Calculations on CdCuO2 [#14] with r2SCAN+U yield a maximum local magnetic moment of 0.66 μB, a net magnetization of 0.25 T and an energy of the lowest non-ferromagnetic order relative to the ferromagnetic state of 1 meV per magnetic atom.
With r2SCAN+U, we obtain for NiRuSbO6 [Cmmm] a maximum local magnetic moment of 1.65 μB, a net magnetization of 0.00 T and an energy of the lowest non-ferromagnetic order relative to the ferromagnetic state of -107.2 meV per magnetic atom.
Calculations on MnHf6Te2 [#189] with DFT (r2SCAN) yield a maximum local magnetic moment of 2.29 μB, a net magnetization of 0.14 T, an unsigned degree of spin polarisation at E_F of 7 % and an energy of the lowest non-ferromagnetic order relative to the ferromagnetic state of 26.6 meV per magnetic atom.
With hybrid DFT (HSE06), we obtain for Hg2W9O27 [P-62m] a maximum local magnetic moment of 0.17 μB and a net magnetization of 0.02 T.
With DFT (r2SCAN), we obtain for Co2MnSi [P4/mmm] a maximum local magnetic moment of 3.09 μB, a net magnetization of 1.33 T, an unsigned degree of spin polarisation at E_F of 100 % and an energy of the lowest non-ferromagnetic order relative to the ferromagnetic state of 121 meV per magnetic atom. Experimentally, Co2MnSi (Fm-3m) has a saturation magnetisation of 1.282 T (bulk). Experimentally, Co2MnSi (L21, Fm-3m) has an ordered moment of 3.6 μB (for Mn).
With DFT (r2SCAN), we obtain for NaTiSi2O6 [C2/c] (remark: the magnetic order is undecided) a maximum local magnetic moment of 0.69 μB, a net magnetization of 0.11 T and an energy of the lowest non-ferromagnetic order relative to the ferromagnetic state of 0.0 meV per magnetic atom.
Calculations on ZrAlMnO5 [#2] with r2SCAN+U (remark: the magnetic order is undecided) yield a maximum local magnetic moment of 3.34 μB, a net magnetization of 0.26 T and an energy of the lowest non-ferromagnetic order relative to the ferromagnetic state of -2 meV per magnetic atom.
Calculations on VMg3N2Se2 [#4] with r2SCAN+rVV10 (remark: the magnetic order is undecided) yield a maximum local magnetic moment of 0.70 μB, a net magnetization of 0.09 T and an energy of the lowest non-ferromagnetic order relative to the ferromagnetic state of 0.0 meV per magnetic atom.